Simulation summary

1. gas-phase proton-transfer reaction WCl6 + HI → WCl5I + HCl: transition-state theory with Eckart tunneling on ωB97M-V//ωB97X-D3(BJ) (remark: this method missed its lab check on rates) log10 of the per-collision reaction probability at 100 °C in the high-pressure limit -20.5, log10 of the per-collision reaction probability at 200 °C in the high-pressure limit -16.7, log10 of the per-collision reaction probability at 300 °C in the high-pressure limit -14.2, log10 of the per-collision reaction probability at 400 °C in the high-pressure limit -12.5